| formula | space group | case | method | remark | result |
|---|---|---|---|---|---|
| Be | P63/mmc | cleavage on the (10-11) plane, cut between atomic planes 1.43 Å apart | r2SCAN+rVV10 on r2SCAN geometries | not checked against measurements | Griffith work of fracture after relaxation in a 1×1 in-plane cell (both fracture surfaces together) 4.24 J m-2; unrelaxed work of separation (both surfaces combined) 4.35 J m-2; rigid-block cohesive strength estimated at the separation of maximum traction in r2SCAN 38.1 GPa |
| α-cristobalite SiO2(101) with 2.4 OSiMe3 and 2.4 OH per nm² | - | C atom (in C2H4O; bonded to 3 H and C) of reacted MeCHO (turned into C3H7O (with CH3 from the slab, on Si)), coverage 0.61 per nm² | r2SCAN+rVV10 | one of several forms of this termination; other products may be lower | length of the C–H bond 1.09 Å; d(C–C) 1.52 Å; vertical offset Δz from the highest non-H atom of the pre-adsorption surface 0.8 Å |
| the reaction SiBrN(CH3)2* → SiN(CH3)2* + Br* on Si-terminated tetragonal WSi2(112) | - | - | harmonic transition-state theory on RPBE//rev-vdW-DF2 | - | log10 of the forward rate coefficient in s⁻¹ at 200 °C 10.1; log10 of the forward rate coefficient in s⁻¹ at 300 °C 10.5; log10 of the forward rate coefficient in s⁻¹ at 400 °C 10.8; log10 of the reverse rate constant in s⁻¹ at 300 °C, per site at unit coverages 7.3 |
| dimerized Si(100) (2×1) with a single F chemisorbed on every dimer atom | - | recoil ejection of F from the surface, kick 25° from the outward normal at a random open azimuth to the F atom, which has 1 F-Si bond to the surface and is outermost, 1.18 nm² cell at 0 K, one trajectory after a recoil of 7.344 eV | r2SCAN molecular dynamics | - | outward normal displacement of F at t = 7.65 fs 0.56 Å; outward normal displacement of F at t = 15.52 fs 1.02 Å; outward normal displacement of F at t = 27.09 fs 1.51 Å; outward normal displacement of F at t = 44.11 fs 2.04 Å |
| As in place of one Si atom in the top plane of the Mo/Si-terminated tetragonal MoSi2(110) surface | - | - | rev-vdW-DF2 | - | vertical position of As above the clean surface's outermost atoms 0.34 Å; off-centre displacement of the arsenic atom 0.34 Å; nearest As–Si separation 2.62 Å; nearest As–Mo separation 2.63 Å; As Bader charge -0.43 e; largest host-lattice atomic displacement u_max 0.12 Å |
| Rh(111)/Ru(0001) (coherent interface, interfacial solute: Mn) | - | one solute atom per 0.75 nm², with Ru strained -0.6% and -0.6% to fit a 1:1 surface-cell match at 0° rotation | r2SCAN meta-GGA | this method missed its lab check; an idealized interface, with no sites tried inside the Ru; the host has moments that may be an artifact; the conductor would break within itself first | Rice-Wang embrittlement energy per solute atom, signed negative for embrittlers and positive for cohesion enhancers, solute ending up on the Ru fracture surface 0.72 eV; change in work of separation per area for cleavage that leaves the solute on ruthenium 0.15 J m-2 |
| ZnEt2 adsorbed on bare Cu(111) | - | molecularly adsorbed at 0.67 per nm² | r2SCAN+rVV10 | this method missed its lab check; at best metastable, as a reacted form is lower in r2SCAN+rVV10 | binding energy to the surface (negative if bound) -1.19 eV |
| bare (100) face of TiN | - | reaction [C4H9S]* + MoCl5 → Cl* + [C4H9S]MoCl4* at a full inhibitor layer of butanethiol (bound by BuSH → C4H9S* + ½ H2; 5.6 per nm²), simulation cell cross-section 1.78 nm² | optB88-vdW//r2SCAN+rVV10 | not checked against measurements; from a constrained structure, not a true saddle; the reference layer relaxed to a lower form; the top may be a constrained point on the way into the layer | transition-state energy relative to the separated reactants 1.14 eV |
| InGaZnO4 in the amorphous state | - | Ga atom (with a share of the trapped electrons; neighbours O at 1.86, 1.95 and 1.96 Å; nearest metal Zn at 2.80 Å; 3.11 Å from the defect) at an O vacancy holding one H (charge -1; as H on metal; the missing O was bonded to 2 Ga and 1 Zn; nearest metals Ga at 1.9 Å, Zn at 2.5 Å, Ga at 2.9 Å, Ga at 3.1 Å and In at 3.6 Å) | HSE06 ΔSCF on r2SCAN geometries | not checked against measurements; a learned potential made the glass; metals trap two of the electrons, and in HSE06 such forms are almost never as stable as charge +1; includes a lasting rearrangement of the glass; without the cell's charged background, about 0.2 eV higher per unit of positive charge | gallium 2p core-level binding energy minus its mean value in the film without defects -0.48 eV |
| amorphous ZrO2 | - | one N2 molecule, at one cell's bottleneck, in a ring of 5 Zr and 5 O atoms, centred 1.2 Å from the nearest atom of the undisturbed glass, closest contact N to O 2.25 Å | PBE0-D3(BJ) on r2SCAN+rVV10 geometries | not checked against measurements; a learned potential made the glass; bonds of the glass change; for the intact gas, which may also react with the glass; a lower path may be missing | bottleneck energy of the easiest permeation path through the glass, relative to the permeant in vacuum 4.67 eV; diffusion activation energy ED (maximum along the most favourable pathway through the glass, measured from the most stable site) 3.54 eV |
| NH2/NH-terminated amorphous Si3N4 (4.3 NH2/nm², 4.3 NH/nm²) | - | reaction N-H* + Ru(EtCp)2 → N-Ru(EtCp)* + EtCpH (Ru(EtCp)2 = bis(ethylcyclopentadienyl)ruthenium) at a full inhibitor layer of pivalic acid (bound by tBuCOOH + NH2* → C5H9O2* + NH3; 3.4 per nm²), 1.16 nm² surface unit cell, gas-phase pressure of 10 Pa | transition-state theory on optB88-vdW//r2SCAN+rVV10 | not checked against measurements; a structure isn't fully relaxed; from a constrained structure, not a true saddle; its edge-sharing tetrahedra may be unusually reactive; one patch of a glass that a learned potential made; the final products' energy is unknown; the slab has a lower form; with estimated vibrations | lg(r_net / s⁻¹) per site, competing pathways excluded, T = 150 °C -107.5; lg(r_net / s⁻¹) per site, competing pathways excluded, T = 250 °C -87.2; lg(r_net / s⁻¹) per site, competing pathways excluded, T = 350 °C -73.4 |
| the gas-phase ion-pair formation e⁻ + Ge(OH)(Me-amd) → Ge(OH)⁺ + Me-amd⁻ + e⁻ | - | Me-amd: N,N'-dimethylacetamidinato | r2SCAN-D4//ωB97X-D3(BJ) | not checked against measurements | 0 K thermochemical threshold energy 8.93 eV |
| Mg_In near the a-Al2O3/bixbyite In2O3(001) interface | - | 3.8 Å inside the bixbyite In2O3 layer, measured from interface 1 | HSE06 hybrid DFT | one site in one model; this method missed its lab check | charge-transition level (+1/-1) above the valence band edge of bixbyite In2O3 1.01 eV |
| hydrogenated amorphous silicon carbonitride (SiCN:H) with 39% H (modelled as Si36N22C28H54) | - | reaction Si-C + NH3 → Si-NH2 + H-C of one molecule with one Si-C bond, at one 1.85 Å bond picked as typical, with the attacked Si bonded to 1 H, 1 N and 2 C, and the leaving C to 1 H and 3 Si at angles of 106°, 110° and 116° to the bond, in the product | r2SCAN+rVV10 | the glass is a bond-switching model | r(Si_attacked–C_leaving) 2.88 Å; Si–N_mol distance at the attacked Si 1.71 Å; r(N_mol···H_transferred) 3.71 Å; distance between the leaving C and the transferred H 1.08 Å |
| bare rutile TiO2(110) | - | ordered monolayer of the thiol C8H18S (R-SH → RS* + H*, R = octyl, H* on a surface anion) | r2SCAN+rVV10 on rev-vdW-DF2 geometries | this kind of calculation missed its lab check; sensitive to the slab's thickness; at one density or more, not every molecule is bonded to the surface; at one density or more, protons moved, so the layer isn't quite the equation's product | most stable coverage by energy per molecule (among 2.61, 3.49 and 5.23) 2.61 molecules/nm² |
| amorphous 4:2:3 indium-gallium-zinc oxide | - | O atom (neighbours Ga at 1.87 Å (which has 4 O), In at 2.13 Å (4 O), In at 2.28 Å (6 O), In at 2.40 Å (6 O); H at 2.15 Å; 2.15 Å from the defect) at an O vacancy holding one H (charge -1; as H on metal; the missing O was bonded to 2 In and 2 Ga; nearest metals In at 1.5 Å, Zn at 1.7 Å, In at 2.3 Å, Ga at 2.8 Å and Ga at 3.7 Å) | LAK ΔSCF on r2SCAN geometries | not checked against measurements; a learned potential made the glass; metals trap two of the electrons, and in HSE06 such forms are almost never as stable as charge +1; without the cell's charged background, about 0.2 eV higher per unit of positive charge | oxygen 1s core-level binding energy minus its mean value in the film without defects -0.22 eV |